Computed values

SiCl(CH$_3$)$_3$ + SiH$_3$N(CH$_3$)$_2$ → SiCl(CH$_3$)$_2$(N(CH$_3$)$_2$) + SiH$_3$CH$_3$ ligand-transfer reaction in the gas phase by ωB97M-V//ωB97X-D3(BJ) (remark: not checked against measurements) -> activation enthalpy at 298 K (from separated reactants, singlet path) 167.6 kJ/mol